At the PBEsol level, a gate stack of 2 nm HfO2 on 1.4 nm SiO2 with isolated Sn dopants in the HfO2 shows an equivalent oxide thickness of 1.85 nm.